DFT results

## PtSeS on WSeS
r2SCAN+rVV10 with HSE06 band edges results
remark: this method failed a lab check: barrier for holes
valence band offset (WSeS relative to PtSeS): 0.780 eV

## InOCl/GaS heterobilayer
r2SCAN+rVV10 with HSE06 band edges results
remark: this method failed a lab check: barrier for holes
valence band offset (GaS relative to InOCl): 1.91 eV

## GaS/Cu2WS4 heterobilayer
r2SCAN+rVV10 with HSE06 band edges results
remark: this method failed a lab check: barrier for holes
valence band offset (Cu2WS4 relative to GaS): 0.493 eV

## HfSe2/MoSeS heterobilayer
r2SCAN+rVV10 with HSE06 band edges results
remark: this method failed a lab check: barrier for holes
valence band offset (MoSeS relative to HfSe2): -0.417 eV

## LaOBr on In2Se3-tet
r2SCAN+rVV10 with HSE06 band edges results
remark: this method failed a lab check: barrier for holes
valence band offset (In2Se3-tet relative to LaOBr): 2.42 eV

## HfSe3 on MoS2
r2SCAN+rVV10 with HSE06 band edges results
remark: this method failed a lab check: barrier for holes
valence band offset (MoS2 relative to HfSe3): -0.520 eV

## HfSSe/MoSeS heterobilayer
r2SCAN+rVV10 with HSE06 band edges results
remark: this method failed a lab check: barrier for holes
valence band offset (MoSeS relative to HfSSe): -0.0985 eV

## HfSe3/GaS heterobilayer
r2SCAN+rVV10 with HSE06 band edges results
remark: this method failed a lab check: barrier for holes
valence band offset (GaS relative to HfSe3): -1.13 eV